DFT results

Mo1 Si2 in I4/mmm, no. 139, cleavage fracture on a (001) plane decorated with Si_Mo substitutional defects, C11b-type, Si areal density 2.44 nm⁻² (1 in 4 primitive plane cells), uncharged cell, cleavage between planes spaced 1.33 Å, Si exposed on both faces by r2SCAN meta-GGA → decohesion stress at 0.25 Å opening without atomic relaxation 23.4 GPa, decohesion stress at 0.45 Å opening without atomic relaxation 28.4 GPa, decohesion stress at 0.52 Å opening without atomic relaxation 28.7 GPa, decohesion stress at 0.65 Å opening without atomic relaxation 28.0 GPa, decohesion stress at 0.9 Å opening without atomic relaxation 24.8 GPa, decohesion stress at 1.4 Å opening without atomic relaxation 14.3 GPa